crystal & space group & system & theory & density of electronic states g(E) within roughly 0.4 eV on either side of the Fermi level [states/eV per atom] \\
\hline
Nb$_{2}$TiC$_{3}$ & C2/m & O$_\text{C}$ (site 1 of 2), site fraction 1/18 & optPBE-vdW & 0.326 \\
Ca3Ag3Ga & P-1 & Al substituting for Ga, 1 in 4 & DFT-HSE06 & 0.479 \\
Mo2GeSi3 & P4mm & Pb substituting for Ge, 1 in 4 & TPSS & 0.161 \\
WC-type ruthenium monoboride & - & Sb$_\text{Ru}$, site fraction 1/18 & optB88-vdW & 0.305 \\